[r²SCAN] Al₂InB₃Sb₆ [Cm, no. 8]: near-Fermi-level density of states (DOS, window half-width ≈ 0.4 eV) = 0.074 states/eV per atom
[GGA-PBEsol] ordered K₀.₅Li₀.₅Ta₀.₅Nb₀.₅O₃ [R3, no. 146]: electron band mass = 1.17 m_e
[GGA-PBE] defect pyrochlore CsW₂O₆: near-Fermi-level density of states (DOS, window half-width ≈ 0.4 eV) = 0.506 states/eV per atom
[DFT-LDA] Ga₈P₇N [Fm3̄m, no. 225] (remark: doubtful: it includes the strain energy of another functional's geometry): E_form = 0.01 eV atom⁻¹
[r2SCAN+D3(BJ)] PdTaNbS₆ [Cm, no. 8], neutral native tantalum interstitial (Taᵢ), 27-atom cell, from the pure elements: formation energy E_f = -0.55 eV
[r²SCAN] fcc Ru, (111)-oriented surface, 4.4 Å film: work function = 5.06 eV [observed: Ru (P63/mmc): work function 4.6 eV (polycrystal)]
[GGA-PBE] TiNbSiGe [Cm, no. 8], (010)-oriented surface, 3.6 Å film: surface energy = 1.63 J/m^2
[GGA-PBE] ordered Cd₀.₈Zn₀.₂S₀.₄Te₀.₆ [Cm, no. 8]: a-axis lattice constant = 7.665 Å, length of lattice vector b = 4.425 Å, cell parameter along the c axis = 18.29 Å